Relaxed structures from a DFT study of these cases:
- MoO2Cl2 adsorbed on a full inhibitor layer of butylphosphonic acid (bound by BuPO3H2 → PC4H10O3* + H*; 3.8 per nm²) on bare C54-TiSi2(001)
- the reaction MoO2Cl2 → MoOCl2* + O* at a full inhibitor layer of butylphosphonic acid (bound by BuPO3H2 → PC4H10O3* + H*; 3.8 per nm²) on bare C54-TiSi2(001)
- MoO2Cl2 adsorbed on a full inhibitor layer of butylphosphonic acid (bound by BuPO3H2 → PC4H10O3* + H*; 3.8 per nm²), less one molecule per cell, on bare C54-TiSi2(001)
- the reaction MoO2Cl2 → MoO2Cl* + Cl* at a full inhibitor layer of butylphosphonic acid (bound by BuPO3H2 → PC4H10O3* + H*; 3.8 per nm²), less one molecule per cell, on bare C54-TiSi2(001)

They can include metastable forms and reference structures, such as a clean host or a free molecule. Learned potentials proposed many of the starting structures, and made any amorphous part.

A slab (C24H66O18P6Si64Ti32), relaxed in r2SCAN+rVV10 with the first 48 atoms held:
210
Lattice="12.5473 0 0 -1.763 12.492 0 0 0 30" pbc="T T F"
Si 4.962 0.254 6
Ti 2.242 0.781 6
Si 12.07 1.307 6
Si 9.447 1.816 6
Ti 6.727 2.342 6
Si 4.008 2.869 6
Si 1.384 3.377 6
Ti 11.212 3.904 6
Si 8.493 4.43 6
Si 5.869 4.939 6
Ti 3.15 5.465 6
Si 0.43 5.992 6
Si 10.354 6.5 6
Ti 7.634 7.027 6
Si 4.915 7.553 6
Si 2.292 8.062 6
Ti -0.428 8.588 6
Si 9.4 9.115 6
Si 6.776 9.623 6
Ti 4.057 10.15 6
Si 1.338 10.676 6
Si -1.286 11.184 6
Ti 8.542 11.711 6
Si 5.822 12.238 6
Ti 0 0 8.127
Si 9.828 0.527 8.127
Si 7.204 1.035 8.127
Ti 4.485 1.562 8.127
Si 1.765 2.088 8.127
Si 11.689 2.596 8.127
Ti 8.97 3.123 8.127
Si 6.25 3.65 8.127
Si 3.627 4.158 8.127
Ti 0.907 4.684 8.127
Si 10.735 5.211 8.127
Si 8.112 5.719 8.127
Ti 5.392 6.246 8.127
Si 2.673 6.773 8.127
Si 0.049 7.281 8.127
Ti 9.877 7.808 8.127
Si 7.158 8.334 8.127
Si 4.534 8.842 8.127
Ti 1.815 9.369 8.127
Si -0.905 9.896 8.127
Si 9.019 10.404 8.127
Ti 6.299 10.931 8.127
Si 3.58 11.457 8.127
Si 0.956 11.965 8.127
Si 8.167 2.03 10.224
Ti 2.687 3.118 10.233
Si 9.874 4.239 10.218
Si 8.915 6.823 10.245
Si 6.297 7.309 10.245
Ti 3.616 7.774 10.215
Si 5.33 9.918 10.25
Si 9.929 11.357 10.234
Si 3.565 0.551 10.344
Si 0.925 1.021 10.29
Si 5.258 2.708 10.251
Si 0.008 3.608 10.261
Si 4.446 5.237 10.29
Si 1.845 5.67 10.321
Ti -0.861 6.241 10.256
Si 0.904 8.25 10.272
Si 10.813 8.841 10.267
Ti 8.051 9.413 10.314
Si 2.747 10.365 10.296
Ti 0.065 10.891 10.301
Si 7.237 11.955 10.324
Ti 10.752 1.544 10.352
Ti 7.176 4.662 10.401
Ti 4.491 12.489 10.383
Si 6.706 2.242 12.059
H 3.976 12.073 12.142
Si 10.249 3.154 12.261
Si -0.346 4.813 12.289
Si 6.703 6.216 12.334
Si 4.056 6.495 12.335
Si 8.637 8.042 12.304
Si 2.961 8.962 12.312
Si 9.59 12.46 12.271
Si 2.897 1.828 12.371
Si 2.138 4.294 12.427
Ti 9.593 5.64 12.397
Si 11.248 7.561 12.372
Ti 5.751 8.652 12.436
Si 0.519 9.401 12.364
Si 5.562 11.338 12.383
Si -0.475 12.303 12.403
Ti 2.075 11.585 12.464
Ti 0.301 2.275 12.571
Ti 4.77 3.974 12.555
Ti 1.39 6.906 12.603
Ti 10.441 10.057 12.577
Ti 8.87 0.922 12.695
Si 7.832 10.712 12.666
H 4.142 9.624 13.14
Si 8.062 3.912 13.181
H 4.052 2.155 13.348
H 10.738 6.61 13.631
H 5.67 12.463 13.565
H 8.938 5.21 13.984
O 2.599 11.701 14.291
O 12.128 1.999 14.384
O 6.093 8.586 14.405
O 7.716 10.552 14.436
O 9.7 1.178 14.513
O 5.075 4.194 14.525
O 1.453 6.804 14.582
O 10.434 9.678 14.579
O 7.528 3.74 14.776
H 3.881 5.298 15.214
H 9.143 8.756 15.199
P 7.099 9.365 15.221
P 10.921 1.697 15.292
P 6.115 3.475 15.423
H 10.055 3.874 15.37
O 0.179 9.489 15.484
H 3.585 1.453 15.631
O 5.866 2.023 15.587
O 8.305 8.445 15.637
P 2.355 6.879 15.796
O 3.267 8.137 15.822
P -1.228 10.115 15.766
P 2.63 11.783 15.829
H 2.279 0.299 15.923
O 3.304 5.649 15.935
H 0.983 9.95 15.913
H 6.034 0.619 16.044
H 2.876 9.049 16.036
O -1.16 11.599 15.969
C 10.516 3.229 16.123
H 10.305 12.487 16.178
C 3.272 0.612 16.255
O 4.073 12.15 16.307
O 11.315 0.689 16.396
H 11.475 3.694 16.369
H 5.287 10.253 16.362
O 2.278 10.445 16.463
H 7.807 5.62 16.584
H 6.252 6.415 16.583
C 6.27 9.911 16.69
H 6.929 11.935 16.942
C 6.162 4.293 17.019
C 6.845 5.657 17.106
H 10.802 8.21 17.055
H 8.87 2.321 17.189
H 0.766 5.915 17.236
H 2.704 3.057 17.273
C 1.397 6.809 17.298
H 0.73 7.676 17.286
H 6.098 9 17.276
C 10.732 9.285 17.251
C 9.619 3.101 17.36
H 5.124 4.344 17.367
H 9.672 9.501 17.393
H 9.065 4.038 17.471
C 6.936 11.004 17.517
H 1.342 2.012 17.634
C 3.253 1.028 17.721
H 6.672 3.58 17.675
H 7.99 10.777 17.709
C 2.368 2.252 17.939
H 4.273 1.255 18.054
H 2.895 0.198 18.341
H 9.028 6.929 18.322
H 7.731 8.106 18.273
H 0.046 9.744 18.289
H -0.412 4.087 18.357
H -1.378 11.802 18.425
H 2.929 5.915 18.524
C -1.028 9.677 18.509
H 10.942 1.901 18.573
C 7.068 6.05 18.568
C 2.271 6.791 18.554
H 2.923 7.671 18.553
H 5.132 11.292 18.636
C 10.377 2.833 18.66
C 8.061 7.188 18.76
C 6.202 11.192 18.841
H 8.245 0.83 19.049
H 6.106 6.301 19.029
C 11.306 3.973 19.059
H 10.768 4.926 19.097
H 7.438 5.171 19.108
C -1.494 10.985 19.142
H -1.139 8.873 19.245
C 2.389 2.734 19.383
H 6.322 10.286 19.447
H 9.98 10.911 19.355
H 9.645 2.679 19.459
H 1.765 3.62 19.523
C 6.693 12.408 19.609
H 3.405 2.991 19.695
H 0.784 5.903 19.83
C 1.456 6.768 19.842
H 8.214 7.404 19.82
H 7.774 12.367 19.771
H 0.816 7.656 19.881
H 11.745 3.798 20.043
H 2.022 1.96 20.062
H 0.334 11.399 20.234
C -0.738 11.3 20.425
H 7.973 0.001 20.585
H -1.084 12.233 20.872
H 2.964 5.813 21.071
C 2.346 6.715 21.075
H 3.016 7.577 21.11
H -0.868 10.506 21.166
H 1.758 6.712 21.995

A slab (C24Cl2H66MoO20P6Si64Ti32), relaxed in r2SCAN+rVV10 with the first 48 atoms held:
215
Lattice="12.5473 0 0 -1.763 12.492 0 0 0 30" pbc="T T F"
Si 4.962 0.254 6
Ti 2.242 0.781 6
Si 12.07 1.307 6
Si 9.447 1.816 6
Ti 6.727 2.342 6
Si 4.008 2.869 6
Si 1.384 3.377 6
Ti 11.212 3.904 6
Si 8.493 4.43 6
Si 5.869 4.939 6
Ti 3.15 5.465 6
Si 0.43 5.992 6
Si 10.354 6.5 6
Ti 7.634 7.027 6
Si 4.915 7.553 6
Si 2.292 8.062 6
Ti -0.428 8.588 6
Si 9.4 9.115 6
Si 6.776 9.623 6
Ti 4.057 10.15 6
Si 1.338 10.676 6
Si -1.286 11.184 6
Ti 8.542 11.711 6
Si 5.822 12.238 6
Ti 0 0 8.127
Si 9.828 0.527 8.127
Si 7.204 1.035 8.127
Ti 4.485 1.562 8.127
Si 1.765 2.088 8.127
Si 11.689 2.596 8.127
Ti 8.97 3.123 8.127
Si 6.25 3.65 8.127
Si 3.627 4.158 8.127
Ti 0.907 4.684 8.127
Si 10.735 5.211 8.127
Si 8.112 5.719 8.127
Ti 5.392 6.246 8.127
Si 2.673 6.773 8.127
Si 0.049 7.281 8.127
Ti 9.877 7.808 8.127
Si 7.158 8.334 8.127
Si 4.534 8.842 8.127
Ti 1.815 9.369 8.127
Si -0.905 9.896 8.127
Si 9.019 10.404 8.127
Ti 6.299 10.931 8.127
Si 3.58 11.457 8.127
Si 0.956 11.965 8.127
Si 8.122 2.043 10.215
Si 5.232 2.73 10.194
Ti 2.68 3.116 10.21
Si 5.362 9.882 10.211
Si 2.726 10.393 10.234
Si 3.585 0.525 10.28
Si 0.9 1.067 10.265
Si -0.02 3.639 10.254
Si 9.904 4.192 10.308
Si 4.468 5.215 10.257
Si 1.832 5.728 10.291
Ti 11.659 6.277 10.31
Si 8.938 6.754 10.27
Si 6.332 7.256 10.277
Ti 3.641 7.766 10.266
Si 0.915 8.273 10.263
Si 10.805 8.843 10.259
Ti 8.08 9.385 10.319
Ti 0.032 10.926 10.302
Si 9.876 11.471 10.295
Si 7.263 11.935 10.301
Ti 4.502 12.457 10.328
Ti 10.744 1.526 10.409
Ti 7.163 4.663 10.47
Si 6.434 1.96 12.007
H 3.94 11.997 12.006
Si 2.964 9.124 12.24
Si 2.987 1.735 12.267
Si 2.293 4.437 12.279
Si -0.179 4.995 12.326
Si 4.232 6.386 12.301
Si 8.66 7.97 12.308
Si 0.522 9.435 12.326
Si 5.52 11.2 12.299
Si -0.538 12.405 12.348
Si 10.349 3.013 12.423
Ti 5.77 8.646 12.381
Ti 2.114 11.619 12.431
Ti 0.461 2.464 12.465
Si 11.282 7.687 12.477
Ti 10.443 10.162 12.48
Ti 8.604 0.825 12.56
Ti 4.827 3.9 12.59
Ti 9.625 5.49 12.578
Si 6.772 6.174 12.589
Si 11.276 0.114 12.66
Ti 1.468 6.96 12.671
Si 7.825 10.662 12.683
Si 7.985 3.492 12.839
H 4.269 9.839 12.989
H 4 2.144 13.356
H 5.488 12.252 13.476
O 0.222 5.682 13.879
H 11.293 7.427 13.948
H 6.896 5.963 14.063
O 2.73 11.954 14.198
O 11.315 0.513 14.428
Mo 11.401 4.28 14.386
O 9.922 5.465 14.414
O 5.887 8.595 14.449
O 10.57 9.985 14.4
O 8.87 0.919 14.516
O 7.709 3.596 14.491
O 5.237 3.923 14.488
O 2.235 7.393 14.493
O 7.731 10.327 14.459
Cl 0.85 2.73 14.812
H 8.53 7.632 15.016
P 10.168 1.246 15.243
H 4.757 7.471 15.254
P 7.019 9.219 15.261
O 0.407 9.942 15.254
O 10.448 2.728 15.397
P 6.435 3.595 15.412
H 10.732 12.184 15.492
H 2.476 0.528 15.599
P -1.038 10.17 15.596
O 8.061 8.123 15.716
P 2.81 12.068 15.729
H 3.696 1.768 15.83
P 2.728 6.786 15.787
O 4.295 6.842 15.856
H 1.595 10.32 15.94
O 2.44 5.265 15.958
H 6.204 0.968 16.119
H 1.479 5.077 16.147
H 6.948 5.817 16.078
O -1.283 11.649 16.124
C 3.354 0.795 16.196
O 6.296 2.307 16.159
O 4.232 12.409 16.198
O 2.48 10.693 16.361
C 6.742 4.886 16.609
H 11.262 8.072 16.624
H 6.14 10.908 16.63
Cl -0.565 5.091 16.705
C 6.375 9.853 16.801
H 8.508 11.974 16.806
C 10.126 0.563 16.893
H 8.791 4.263 16.934
H 0.96 7.731 16.939
C 10.987 9.093 16.919
H 5.409 9.354 16.94
H 9.896 9.113 16.957
H 5.819 5.035 17.177
C 2.023 7.643 17.182
H 2.441 8.652 17.18
H 9.103 0.73 17.251
H 3.991 3.405 17.304
H 12.152 1.105 17.423
C 7.906 4.51 17.532
C 2.978 0.836 17.681
H 1.985 1.294 17.749
C 11.145 1.194 17.843
H 10.945 2.266 17.925
H 8.631 6.489 17.938
H 8.235 10.092 17.896
C 7.245 9.647 18.041
H 7.637 3.607 18.09
H 1.106 12.304 18.05
H 7.411 8.576 18.193
H 0.119 9.516 18.229
C 3.832 3.129 18.348
H 4.181 6.124 18.325
C -0.974 9.452 18.285
H 4.976 1.302 18.36
C 8.259 5.628 18.506
H 1.726 5.99 18.541
C 2.213 6.97 18.544
C 3.949 1.625 18.558
H 2.835 3.484 18.628
H -1.321 10.449 18.579
H 4.179 7.789 18.864
H 4.566 3.67 18.951
H 10.23 4.897 19.012
H 7.349 5.961 19.024
C 3.666 6.827 18.985
H -0.987 7.446 19.056
H 9.508 11.953 19.105
C 11.117 0.541 19.218
H 6.519 11.334 19.16
H 1.674 7.576 19.281
H 10.081 8.332 19.344
C 11.173 8.431 19.343
C 6.607 10.249 19.287
H 5.584 9.871 19.386
C 9.307 5.188 19.52
H 3.744 1.389 19.607
H 10.12 0.664 19.657
H 0.629 0.933 19.759
H 8.952 4.33 20.097
C 12.173 1.116 20.151
H 9.549 5.987 20.224
H 12.052 2.197 20.256
C 3.783 6.356 20.427
C 7.402 9.926 20.543
H 8.427 10.298 20.467
H 3.278 5.396 20.565
H 4.825 6.228 20.724
C -0.89 8.809 20.734
H 7.455 8.846 20.702
H 0.198 8.909 20.76
H -1.313 9.767 21.048
H 12.116 0.672 21.146
H 3.325 7.072 21.113
H 6.951 10.373 21.43
H 11.375 8.06 21.475

A slab (C20Cl2H55MoO17P5Si64Ti32), relaxed in r2SCAN+rVV10 with the first 48 atoms held:
196
Lattice="12.5473 0 0 -1.763 12.492 0 0 0 27.5" pbc="T T F"
Si 4.962 0.254 6
Ti 2.242 0.781 6
Si 12.07 1.307 6
Si 9.447 1.816 6
Ti 6.727 2.342 6
Si 4.008 2.869 6
Si 1.384 3.377 6
Ti 11.212 3.904 6
Si 8.493 4.43 6
Si 5.869 4.939 6
Ti 3.15 5.465 6
Si 0.43 5.992 6
Si 10.354 6.5 6
Ti 7.634 7.027 6
Si 4.915 7.553 6
Si 2.292 8.062 6
Ti -0.428 8.588 6
Si 9.4 9.115 6
Si 6.776 9.623 6
Ti 4.057 10.15 6
Si 1.338 10.676 6
Si -1.286 11.184 6
Ti 8.542 11.711 6
Si 5.822 12.238 6
Ti 0 0 8.127
Si 9.828 0.527 8.127
Si 7.204 1.035 8.127
Ti 4.485 1.562 8.127
Si 1.765 2.088 8.127
Si 11.689 2.596 8.127
Ti 8.97 3.123 8.127
Si 6.25 3.65 8.127
Si 3.627 4.158 8.127
Ti 0.907 4.684 8.127
Si 10.735 5.211 8.127
Si 8.112 5.719 8.127
Ti 5.392 6.246 8.127
Si 2.673 6.773 8.127
Si 0.049 7.281 8.127
Ti 9.877 7.808 8.127
Si 7.158 8.334 8.127
Si 4.534 8.842 8.127
Ti 1.815 9.369 8.127
Si -0.905 9.896 8.127
Si 9.019 10.404 8.127
Ti 6.299 10.931 8.127
Si 3.58 11.457 8.127
Si 0.956 11.965 8.127
Si 8.17 2.008 10.217
Si 5.25 2.709 10.242
Ti 2.684 3.124 10.226
Si 9.867 4.244 10.22
Ti 8.068 9.379 10.216
Si 9.925 11.365 10.214
Si 3.573 0.543 10.345
Si 0.908 1.037 10.279
Ti 10.755 1.557 10.326
Si 0 3.622 10.265
Si 4.451 5.239 10.288
Si 1.835 5.677 10.319
Ti -0.875 6.256 10.27
Si 8.907 6.832 10.272
Si 6.302 7.312 10.271
Ti 3.605 7.791 10.251
Si 0.907 8.258 10.266
Si 10.813 8.851 10.265
Si 5.33 9.909 10.284
Si 2.746 10.376 10.283
Ti 0.059 10.898 10.316
Si 7.242 11.926 10.335
Ti 7.175 4.663 10.428
Ti 4.5 12.49 10.378
Si 6.684 2.194 12.034
Si 11.327 0.003 12.229
Si 10.243 3.13 12.249
H 3.933 12.186 12.163
Si -0.36 4.829 12.299
Si 4.073 6.469 12.349
Si 2.896 1.835 12.357
Si 2.126 4.294 12.412
Ti 9.568 5.623 12.416
Si 6.655 6.211 12.378
Si 11.205 7.589 12.388
Si 8.565 8.119 12.351
Si 3.135 9.144 12.357
Si 0.579 9.382 12.352
Si 7.758 10.589 12.416
Si -0.491 12.345 12.367
Ti 4.77 3.945 12.534
Ti 5.835 8.678 12.511
Si 5.382 11.243 12.474
Ti 2.104 11.588 12.5
Ti 0.29 2.283 12.583
Ti 1.402 6.924 12.581
Ti 10.373 10.098 12.581
Ti 8.849 0.85 12.67
Si 8.059 3.836 13.133
H 4.051 2.133 13.329
H 10.705 6.629 13.64
H 5.636 12.32 13.622
H 8.853 5.132 13.985
O 9.702 1.137 14.428
O 12.074 2.094 14.389
O 2.308 11.785 14.387
O 1.408 6.731 14.527
O 10.51 10.006 14.465
O 5.026 4.017 14.594
O 7.512 3.544 14.746
Cl 5.826 8.56 14.992
P 10.904 1.605 15.277
H 3.507 4.774 15.314
O 7.555 10.984 15.338
P 6.121 3.333 15.394
O 5.796 1.803 15.452
H 10.339 3.859 15.612
P 2.78 11.093 15.679
O 4.324 11.112 15.682
H 0.759 9.466 15.828
O 2.268 9.668 15.782
H 6.462 1.255 15.94
O 2.709 4.934 15.864
P 2.036 6.348 15.854
P -1.392 10.157 15.855
O -0.198 9.154 15.955
H 2.891 8.333 16.062
O -0.961 11.583 16.11
H 10.53 12.422 16.114
O 11.381 0.51 16.23
C 10.341 2.986 16.275
O 3.132 7.357 16.273
Mo 6.168 10.671 16.268
H 9.299 2.788 16.538
H 6.47 6.071 16.617
H 7.982 5.185 16.729
H 0.018 5.533 16.742
H 9.821 8.482 16.775
H 9.044 10.049 16.901
H 1.08 12.117 16.889
H 4.325 0.574 16.961
C 2.163 12.053 17.049
C 6.246 3.957 17.056
C 0.768 6.248 17.092
H 0.293 7.234 17.074
C 9.991 9.528 17.052
C 6.99 5.288 17.181
Cl 7.83 0.365 17.291
H -0.31 3.062 17.333
H 5.225 4.023 17.449
C 11.173 3.228 17.54
H 6.759 3.179 17.635
O 6.556 9.824 17.68
H 11.075 4.281 17.827
H 7.692 7.765 18.242
H 10.724 1.313 18.411
H 9.064 6.666 18.446
C 2.471 11.448 18.417
C 1.282 5.905 18.492
C 10.464 9.658 18.504
H 2.101 10.416 18.452
H 10.737 11.796 18.528
H 1.503 4.835 18.552
C 7.136 5.705 18.64
H -1.015 9.416 18.575
H 3.554 11.4 18.576
C 10.734 2.36 18.716
H 2.227 6.429 18.676
C 8.057 6.903 18.805
H 9.699 2.617 18.971
H 9.144 11.264 19.027
H 6.148 5.93 19.054
H 9.942 8.908 19.106
C 10.212 11.034 19.111
H 7.526 4.856 19.215
H -0.673 5.799 19.39
H 0.745 12.298 19.367
H 3.952 0.793 19.493
H 0.088 7.37 19.509
C 1.826 12.252 19.541
C 0.285 6.295 19.578
H 0.108 2.24 19.71
C 11.628 2.543 19.933
H 8.138 7.201 19.852
H 11.652 3.586 20.257
C 10.647 11.096 20.568
H -0.835 10.871 20.669
H 11.281 1.943 20.776
C 2.111 11.669 20.917
C 0.787 5.948 20.972
H 1.777 10.63 20.978
H 10.476 12.084 20.998
H 0.979 4.877 21.066
H 3.182 11.684 21.133
H 1.722 6.471 21.19
H 10.099 10.369 21.173
H 0.063 6.226 21.739
H 1.602 12.229 21.703

A slab (C20Cl2H55MoO17P5Si64Ti32), relaxed in r2SCAN+rVV10 with the first 48 atoms held:
196
Lattice="12.5473 0 0 -1.763 12.492 0 0 0 27.5" pbc="T T F"
Si 4.962 0.254 6
Ti 2.242 0.781 6
Si 12.07 1.307 6
Si 9.447 1.816 6
Ti 6.727 2.342 6
Si 4.008 2.869 6
Si 1.384 3.377 6
Ti 11.212 3.904 6
Si 8.493 4.43 6
Si 5.869 4.939 6
Ti 3.15 5.465 6
Si 0.43 5.992 6
Si 10.354 6.5 6
Ti 7.634 7.027 6
Si 4.915 7.553 6
Si 2.292 8.062 6
Ti -0.428 8.588 6
Si 9.4 9.115 6
Si 6.776 9.623 6
Ti 4.057 10.15 6
Si 1.338 10.676 6
Si -1.286 11.184 6
Ti 8.542 11.711 6
Si 5.822 12.238 6
Ti 0 0 8.127
Si 9.828 0.527 8.127
Si 7.204 1.035 8.127
Ti 4.485 1.562 8.127
Si 1.765 2.088 8.127
Si 11.689 2.596 8.127
Ti 8.97 3.123 8.127
Si 6.25 3.65 8.127
Si 3.627 4.158 8.127
Ti 0.907 4.684 8.127
Si 10.735 5.211 8.127
Si 8.112 5.719 8.127
Ti 5.392 6.246 8.127
Si 2.673 6.773 8.127
Si 0.049 7.281 8.127
Ti 9.877 7.808 8.127
Si 7.158 8.334 8.127
Si 4.534 8.842 8.127
Ti 1.815 9.369 8.127
Si -0.905 9.896 8.127
Si 9.019 10.404 8.127
Ti 6.299 10.931 8.127
Si 3.58 11.457 8.127
Si 0.956 11.965 8.127
Ti 2.674 3.137 10.245
Si 8.942 6.765 10.235
Si 0.915 8.258 10.25
Si 2.715 10.392 10.232
Si 9.89 11.41 10.238
Si 3.55 0.539 10.301
Si 0.903 1.053 10.254
Si 8.191 2.029 10.259
Si 5.252 2.701 10.275
Si -0.021 3.628 10.252
Si 9.876 4.23 10.256
Ti 7.18 4.664 10.318
Si 4.47 5.208 10.265
Si 1.835 5.697 10.293
Ti -0.864 6.239 10.259
Si 6.318 7.29 10.287
Ti 3.609 7.8 10.276
Si 10.809 8.821 10.26
Ti 8.09 9.368 10.274
Si 5.373 9.921 10.312
Ti 0.03 10.909 10.305
Si 7.203 11.98 10.307
Ti 6.246 0.027 10.385
Ti 10.771 1.568 10.353
Si 6.744 2.319 12.059
H 3.696 12.472 12.146
Si 11.276 0.02 12.316
Si 2.984 1.777 12.318
Si -0.403 4.815 12.3
Si 4.095 6.411 12.309
Si 8.638 7.981 12.266
Si 3.082 9.211 12.299
Si 0.535 9.399 12.308
Si -0.548 12.366 12.322
Si 10.233 3.059 12.396
Si 2.127 4.425 12.365
Si 6.698 6.12 12.421
Si 11.214 7.527 12.383
Si 7.763 10.657 12.436
Si 4.838 11.071 12.407
Ti 0.412 2.331 12.529
Ti 9.526 5.555 12.474
Ti 1.387 6.971 12.542
Ti 10.422 10.078 12.511
Ti 2.085 11.594 12.482
Ti 4.803 3.975 12.605
Ti 5.851 8.64 12.585
Ti 8.606 0.577 12.699
H 4.084 2.106 13.336
Si 7.747 4.156 13.399
H 10.726 6.54 13.635
O 7.357 9.647 13.789
O 9.935 2.252 13.919
H 8.899 5.229 14.15
H 4.429 11.212 14.301
O -0.153 2.386 14.414
O 10.487 10.022 14.44
O 2.042 11.778 14.358
O 8.193 0.388 14.525
O 1.449 6.953 14.49
Mo 6.118 11.074 14.47
O 4.838 4.064 14.579
Cl 4.965 8.644 14.836
P 11.067 1.845 14.994
O 7.29 3.721 14.959
O 11.066 0.364 15.188
H 3.521 5.222 15.322
P 5.844 3.341 15.529
H 9.325 7.719 15.528
O 5.641 1.877 15.638
H -0.356 12.491 15.741
P 1.826 6.602 15.913
P 10.461 9.726 15.934
P 1.849 11.624 15.882
H 2.614 1.253 15.986
O 2.854 5.428 16.012
H 10.275 3.749 16.139
H 9.781 11.794 16.127
H 8.266 8.957 16.199
C 2.296 0.259 16.326
H 5.274 0.46 16.271
C 9.245 8.48 16.313
H 0.13 9.673 16.349
O 1.512 10.204 16.283
H 0.206 4.985 16.384
H 5.305 6.165 16.365
H 2.159 8.75 16.446
O -0.746 9.134 16.438
C 10.598 2.751 16.46
H 8.649 1.819 16.567
H -0.418 6.627 16.598
O 3.151 12.073 16.604
O 2.437 7.805 16.669
O 10.185 11.047 16.699
H 6.986 5.896 16.758
C 0.427 5.969 16.814
Cl 6.463 10.988 16.821
H 11.492 2.875 17.075
C 5.73 4.174 17.106
C 5.963 5.682 17.092
C 9.497 2.021 17.231
H 9.864 1.037 17.539
H 4.721 3.95 17.47
H -0.018 0.96 17.583
C 9.397 7.853 17.703
C 1.985 0.262 17.823
H 1.156 2.244 17.844
H 6.422 3.672 17.787
H 8.618 7.09 17.809
H 10.354 7.326 17.761
H 4.885 8.196 17.853
H 6.629 8.209 17.982
H 8.621 3.765 18.136
H -0.071 11.748 18.137
C 0.865 1.235 18.166
C 0.692 5.884 18.322
H 2.889 0.518 18.385
C 5.721 7.816 18.441
C 9.023 2.794 18.454
H 1.666 5.417 18.505
C 5.719 6.296 18.468
H 7.151 1.704 18.589
H -0.384 4.067 18.698
H 0.757 6.9 18.725
H 8.41 9.464 18.735
H 11.176 5.506 18.824
H 4.754 5.939 18.845
C 9.295 8.833 18.866
H 10.154 9.51 18.854
H 9.877 3.023 19.103
C -0.383 5.098 19.063
C 7.979 2.007 19.235
H 6.476 5.918 19.167
H 5.647 8.239 19.445
H 8.414 1.089 19.638
C 0.515 1.233 19.647
H 12.244 1.922 19.869
H 0.201 0.236 19.966
H 7.573 2.583 20.069
H 8.345 7.464 20.25
C 9.23 8.104 20.2
H 1.372 1.525 20.257
H 10.108 7.466 20.343
C -0.167 5.102 20.569
H 0.802 4.667 20.826
H -0.188 6.12 20.966
H 9.185 8.801 21.038
H 11.609 4.527 21.084
